Within r²SCAN shifted to the HSE06 gap with spin–orbit coupling, At2Bi3LiO4 [No. 38] is found to have a refractive index for 589 nm light polarised parallel to the a-axis of 3.05, a b-axis refractive index at 589 nm of 3.14 and a refractive index along the c axis at 589 nm of 2.98. Ba5Nd8Mn4O21 [I4/m] was studied in r²SCAN+U shifted to the HSE06 gap, where its ordinary-ray index of refraction at a wavelength of 589 nm equals 2.08 and its refractive index along the c axis at 589 nm equals 2.04. Within r²SCAN shifted to the HSE06 gap, vanadium dioxide fluoride [No. 9] is found to have a refractive index at 589 nm normal to the bc plane of 2.30, a b-axis refractive index at 589 nm of 2.31 and a refractive index along the c axis at 589 nm of 2.52. Within r²SCAN+rVV10 shifted to the HSE06 gap, Cd2MgTe4Zn [No. 82] is found to have an ordinary-ray index of refraction at a wavelength of 589 nm of 2.91 and a refractive index along the c axis at 589 nm of 2.89. Bi2ScTe6Tl3 [No. 12] was studied in r²SCAN shifted to the HSE06 gap with spin–orbit coupling, where its refractive index at 589 nm in a direction 29° from the a axis equals 4.10, its b-axis refractive index at 589 nm equals 4.51 and its 589 nm refractive index for polarization 47° off the c-axis equals 4.59. Within r²SCAN shifted to the HSE06 gap, BCaGdO4 [No. 62] is found to have a refractive index for 589 nm light polarised parallel to the a-axis of 1.79, a b-axis refractive index at 589 nm of 1.78 and a refractive index along the c axis at 589 nm of 1.80. Within r²SCAN+rVV10 shifted to the HSE06 gap, C6H6NBr [P21/m] is found to have a b-axis refractive index at 589 nm of 1.55, a refractive index at 589 nm in a direction 27° from the a axis of 1.84 and a 589 nm refractive index for polarization 30° off the c-axis of 2.03. Within r²SCAN+U shifted to the HSE06 gap, CoNbO8Sr4 [No. 65] is found to have a refractive index for 589 nm light polarised parallel to the a-axis of 2.11, a b-axis refractive index at 589 nm of 2.12 and a refractive index along the c axis at 589 nm of 2.11. Within r²SCAN+U shifted to the HSE06 gap, CCoKO7P [No. 2] is found to have a refractive index at 589 nm in a direction 20° from the a axis of 2.00, a RI at 589 nm (vibration direction 34° from b) of 2.29 and a 589 nm refractive index for polarization 41° off the c-axis of 2.38. C2H7NS [No. 9] was studied in r²SCAN+rVV10 shifted to the HSE06 gap, where its refractive index at 589 nm in a direction 14° from the a axis equals 1.73, its b-axis refractive index at 589 nm equals 1.73 and its 589 nm refractive index for polarization 24° off the c-axis equals 1.75. Within r²SCAN+rVV10 shifted to the HSE06 gap, DySe6Tb2Tl3 [No. 12] is found to have a b-axis refractive index at 589 nm of 2.96, a refractive index for 589 nm light polarised parallel to the a-axis of 2.96 and a n(589 nm, E ⊥ ab) of 3.07. Within r²SCAN+rVV10 shifted to the HSE06 gap, C10H16O10Zn [No. 2] is found to have a refractive index at 589 nm in a direction 49° from the a axis of 1.51, a 589 nm refractive index for polarization 36° off the c-axis of 1.79 and a refractive index at 589 nm in a direction 42° from the a axis of 1.82. Within r²SCAN+rVV10 shifted to the HSE06 gap, dehydroxylated pyrophyllite (Al2O11Si4) is found to have a RI at 589 nm (vibration direction 26° from b) of 1.53, a 589 nm refractive index for polarization 9° off the c-axis of 1.53 and a refractive index at 589 nm in a direction 56° from the a axis of 1.54. Within r²SCAN+rVV10 shifted to the HSE06 gap, Dy3S8SmTl4 [No. 166] is found to have an ordinary-ray index of refraction at a wavelength of 589 nm of 2.73 and a refractive index along the c axis at 589 nm of 2.82. Within r²SCAN shifted to the HSE06 gap, RbZn2AsH2 [Cmcm] is found to have a refractive index for 589 nm light polarised parallel to the a-axis of 2.28, a b-axis refractive index at 589 nm of 2.41 and a refractive index along the c axis at 589 nm of 2.48. F5GaIn2 [No. 107] was studied in r²SCAN+rVV10 shifted to the HSE06 gap, where its ordinary-ray index of refraction at a wavelength of 589 nm equals 1.92 and its refractive index along the c axis at 589 nm equals 1.83. Within r²SCAN+rVV10 shifted to the HSE06 gap, KTlSiSe3 [C2/m] is found to have a refractive index at 589 nm in a direction 19° from the a axis of 2.51, a b-axis refractive index at 589 nm of 2.54 and a 589 nm refractive index for polarization 52° off the c-axis of 2.75. Within r²SCAN+U shifted to the HSE06 gap, CaMn2O2(PO4)2 [Fddd] is found to have a refractive index for 589 nm light polarised parallel to the a-axis of 2.47, a b-axis refractive index at 589 nm of 2.54 and a refractive index along the c axis at 589 nm of 2.12. C9H12O8Zn [No. 2] was studied in r²SCAN+rVV10 shifted to the HSE06 gap, where its refractive index at 589 nm in a direction 34° from the a axis equals 1.50, its 589 nm refractive index for polarization 25° off the c-axis equals 1.85 and its RI at 589 nm (vibration direction 52° from b) equals 1.86. F8K3Ti [No. 63] was studied in r²SCAN shifted to the HSE06 gap, where its refractive index for 589 nm light polarised parallel to the a-axis equals 1.43, its b-axis refractive index at 589 nm equals 1.54 and its refractive index along the c axis at 589 nm equals 1.42. AlAs6Nb3O24 [No. 146] was studied in r²SCAN shifted to the HSE06 gap, where its ordinary-ray index of refraction at a wavelength of 589 nm equals 1.85 and its refractive index along the c axis at 589 nm equals 1.84. K2PtTeSe [Imm2] was studied in r²SCAN+rVV10 shifted to the HSE06 gap, where its refractive index for 589 nm light polarised parallel to the a-axis equals 3.26, its b-axis refractive index at 589 nm equals 2.14 and its refractive index along the c axis at 589 nm equals 2.83. Ca2Na2O6W [No. 12] was studied in r²SCAN shifted to the HSE06 gap, where its 589 nm index of refraction with vibration direction nearly normal to (001) equals 1.84, its refractive index at 589 nm in a direction 8° from the a axis equals 1.91 and its b-axis refractive index at 589 nm equals 1.94. Li2Ca3Br8 [Cmce] was studied in r²SCAN+rVV10 shifted to the HSE06 gap, where its refractive index for 589 nm light polarised parallel to the a-axis equals 1.78, its b-axis refractive index at 589 nm equals 1.77 and its refractive index along the c axis at 589 nm equals 1.77.